Computed values

compound & symmetry & case & method & remark & result \\
\hline
indium orthoniobate & I4_1/a, tetragonal & - & r2SCAN & - & formation energy -2.49 eV/atom \\
Ca2MnPd9 & P4/mmm, tetragonal & neutral missing Pd atom (VPd) (site 1 of 4), 24 atoms per supercell & PBEsol+DMFT & - & largest lasting moment of a d shell in the paramagnet 4.098 μB; largest instantaneous moment of a d shell 4.170 μB \\
Sc4BBi2 & I4/mmm & (001) surface, 7.5 Å film & LDA & doubtful: it includes the strain energy of another functional's geometry & surface energy 0.68 J/m2 \\
ScTi2N2(010) surface & Immm, orthorhombic & 4.1 Å thin film & r2SCAN & - & surface energy 1.92 J/m2 \\
W4Mo5(110) surface & I4/mmm, tetragonal & 6.7 Å thin film & r2SCAN & - & surface energy 3.28 J/m2 \\
Lu2HfIn5 & Cmmm, orthorhombic & - & PET-OMAD-S (machine-learned potential) & - & bulk modulus 71 GPa \\
HfCu2(10-11) surface & P6/mmm, hexagonal & 15.6 Å thin film & HSE06 & - & work function 4.11 eV \\
CaHf4S8 & R-3m, rhombohedral & - & LDA & - & density of states within about 0.4 eV of the Fermi level 0.308 states/eV per atom \\
NiRe2O8 & P-3m1 & neutral Re vacancy, 33-atom cell, from the pure elements & HSE06 & doubtful: it includes the strain energy of another functional's geometry & formation energy 12.33 eV \\
cooperite (platinous sulfide) & - & Pt-site Mo (MoPt), with 5% molybdenum & WC & doubtful: the moment doesn't fit the electron count, so bands are partly filled on this k-mesh & net spin moment of the cell 0.541 μB; largest spin moment on one atom 0.363 μB \\
CaIrFeGe2 & I-4m2 & - & SOGGA & - & density of states within about 0.2 eV of the Fermi level 0.716 states/eV per atom; spin polarisation near the Fermi level -53.73 %; largest spin moment on one atom 0.931 μB \\
Rb2Li2ZnCdSe4 & C222, orthorhombic & - & SCAN+rVV10 & - & hole mass (harmonic mean over directions) 0.685 m_e \\
Hf2ZrTiN4 & P4/mmm, tetragonal & Zr-site Nb (NbZr), 1/4 substitution & HSE06 & - & density of states within about 0.4 eV of the Fermi level 0.293 states/eV per atom \\
AgCuIn2Se4 & I-42m & - & r2SCAN & - & lattice constant a 5.947 Å; lattice constant c 11.86 Å; density 5.678 g/cm³; mean distance to the nearest neighbour 2.494 Å; shortest distance between two atoms 2.412 Å \\
SnPtO4 & - & neutral missing O atom (VO) (next to 2 Pt and 1 Sn) in a sheet, 36 atoms per supercell & HSEsol & doubtful & ionization energy 8.01 eV \\
Ir4Al & I4/m, tetragonal & - & SevenNet-l3i5 (machine-learned potential) & - & bulk modulus 322 GPa \\